Simulation summary

At the DFT-PBEsol level, Sr2HfPbO6 (space group Fm-3m) (at 3 GPa) shows an electron band mass of 0.33 m0.
At the DFT-PBE level, orthorhombic GeHf2O6 (space group C222, No. 21) (-2% (100) biaxial strain) shows an electron band mass of 0.65 m0.
At the DFT-PBEsol level, trigonal AlGaAs2 (space group P3m1, No. 156) shows an electron band mass of 0.06 m0.
According to GLLB-SC, trigonal Ga3InSe3S (space group P3m1, No. 156) (at 6 GPa) has an electron band mass of 0.60 m0.
According to DFT-PBEsol, tetragonal BaSe2 (space group I4/mmm, No. 139) (remark: doubtful: it relaxed to a cell whose proportions differ from the given one's by over 8%) has an electron band mass of 0.83 m0.
At the DFT-PBE level, cubic PbHfO3 (space group Pm-3m) shows an electron band mass of 0.28 m0.
At the DFT-PBEsol level, trigonal Al2InSb2As (space group P3m1, No. 156) (remark: doubtful: the gap is so narrow that the bands may be inverted) shows an electron band mass of 0.03 m0.
At the DFT (LDA) level, monoclinic InYN2 (space group C2/m, No. 12) shows an electron band mass of 0.08 m0.
At the DFT-PBEsol level, spinel Sc2MgS4 shows an electron band mass of 0.51 m0.
According to PBE+D3(BJ), an isolated sheet of GaIn5Se6 has an electron band mass of 0.18 m0.
According to DFT (r2SCAN), YSc2Al3N6 (space group C2/m) (-2% biaxial strain in the (001) plane) has an electron band mass of 0.37 m0.
According to DFT-PBE, CsTlTiBr6 (space group P3m1) (remark: doubtful) has an electron band mass of 2.45 m0.
At the GLLB-SC level, cubic InAl3P4 (space group P-43m, No. 215) (-0.5% (001) biaxial strain) shows an electron band mass of 0.37 m0.
According to GLLB-SC, a sheet of GeP has an electron band mass of 0.27 m0.
At the optB88-vdW level, trigonal W2Se3Te (space group P3m1, No. 156) shows an electron band mass of 0.46 m0.
According to RPBE, Na3AgH4O4 (space group Cm) has an electron band mass of 0.44 m0.
At the DFT (r2SCAN) level, orthorhombic GePN3 (space group Amm2, No. 38) shows an electron band mass of 0.45 m0.
According to r2SCAN+rVV10, an isolated sheet of ScTeCl (uniaxial Δa/a0 = +1%, with a the shortest lattice vector) has an electron band mass of 0.86 m0.
At the DFT (r2SCAN) level, orthorhombic Ge2N2O (space group Imm2, No. 44) shows an electron band mass of 0.33 m0.
At the DFT-PBEsol level, monoclinic Au2Rb2I5Cl (space group Cm, No. 8) (-1% (100) biaxial strain) shows an electron band mass of 0.12 m0.
According to DFT (LDA), trigonal Se (space group P3_221, No. 154) ((0001) biaxial strain, ε∥ = +2.4%, ε⊥ = 0) has an electron band mass of 0.08 m0.
At the PBE+D3 level, rhombohedral Cd2SSe (space group R3m, No. 160) (+0.5% (0001) biaxial strain) shows an electron band mass of 0.08 m0.
At the DFT-PBE level, BaBe3O4 (space group P-62c) shows an electron band mass of 0.48 m0.
At the PBE+D3(BJ) level, CuAlCl2Br2 (space group Cm) shows an electron band mass of 0.40 m0.